Computed values

PBEsol on HSE06 geometries predicts that a complex of a fluorine-for-oxygen substitution and an aluminum-for-hafnium substitution (F_O–Al_Hf) in ferroelectric orthorhombic hafnia (charge +1, spin 1/2, on the O site with 3 Hf at a mean 2.10 Å, about C1 symmetry, nucleus: Hf with 7 O at 2.08 to 2.24 Å, 3.6 Å from the atom with the most spin) (remark: a lower, rearranged state exists; the electron may be partly the host's own) has an atomic spin population (Voronoi partitioning) of -0.001 electrons.